Calculated properties

With HSE06@PBE, we obtain for a nanosheet of GaS (uniaxial strain of -0.8% parallel to the shortest primitive vector) an ionization potential (IP) of 6.79 eV.

With PET-OMAD-S+D3(BJ) (machine-learned potential), we obtain for BiSb3S6 (R3m) a minimum optical phonon frequency ω_min at the Γ point (imaginary modes negative) of 27.35 cm^-1.